At the HSE06+BSE level, monoclinic MgCa3Te4O16 (C2, monoclinic) shows an exciton binding energy (lowest direct state) of 0.813 eV and a n(589 nm) with excitonic effects of 1.979.
According to HSE, Ti2CrN3 (I4/mmm) (-1.5% biaxial strain in the (001) plane) has a total magnetic moment per atom of 0.28 μ_B/atom.